Simulation summary

Crystal	Space group	System	Theory	Remark	Result
Mg-Hf-Zr-Pd compound MgHfZrPd	P4mm, No. 99	-	GGA-PBEsol	without LO-TO splitting	top optical phonon 264 cm⁻¹
Ca2Au3Ga4Al	C222	Sn substituting for Ga (site 2 of 3), 1 in 12	GGA-PBEsol	-	substitution energy 0.20 eV
tantalum niobium telluride (Ta2Nb3Te4)	Cm, No. 8	-	GGA-PBEsol	-	volume 21.2 Å³ per atom
VIrAl2	Fm-3m	(110) surface, 6.4 Å film	HLE17	doubtful	work function 5.07 eV
Ag2HgGeSe2Te2	Fmm2	(110) surface, 12.3 Å film	HSE	doubtful: it includes the strain energy of another functional's geometry	surface energy 0.29 J/m²
bismuth sulfide (Bi3S4)	R-3m, No. 166	2D sheet, 2-layer slab	HSE06+D3(BJ)	-	density of states within about 0.2 eV of the Fermi level 0.286 states/eV per atom
BiSb3SeTe5	Cm	sheet, 2 layers	r²SCAN+D4	-	calculated smallest direct gap 0.600 eV
DyBiV2O8	I-4m2	-	TASK	-	largest spin moment on one atom 4.834 μB
Ti4CO5	C2/m, No. 12	-	GGA-PBEsol	without LO-TO splitting	top optical phonon 720 cm⁻¹
magnesium cadmium zinc selenide (Mg3CdZn2Se6)	Cm, No. 8	neutral missing magnesium atom (v_Mg) (site 1 of 3), 36-atom host supercell	GGA-PBEsol	doubtful: the moment doesn't fit the electron count, so bands are partly filled on this k-mesh	calculated widest gap near the Fermi level 1.370 eV; calculated gap between filled and empty levels 0.000 eV
Ti-Ta compound Ti2Ta	-	slab cut parallel to the (10-11) plane, thickness ~9 Å, Sc replacing the outermost Ti atoms	N12-SX	-	work function 3.60 eV
Sn3Sb4	P-43m	neutral Sb-on-Sn antisite, 28-atom cell	GGA-PBEsol	-	mean outward shift of the defect site's first shell of neighbours 0.059 Å; largest shift of a host atom 0.078 Å
Ba3NF3	P2_1/m, No. 11	nitrogen-site selenium (Se_N), site fraction 1/4	r²SCAN+D3(BJ)	-	net spin moment of the cell 1 μB; largest spin moment on one atom 0.028 μB
copper germanium telluride	Cm, No. 8	germanium-site lead (Pb_Ge), site fraction 1/5	GGA-PBEsol	-	substitution energy 0.18 eV
vanadium palladium sulfide (VPdS2)	P-6m2, No. 187	-	HSE	-	calculated band gap 0.00 eV
V-Mo compound V8Mo3	C2/m, No. 12	-	HSE	-	calculated band gap 0.00 eV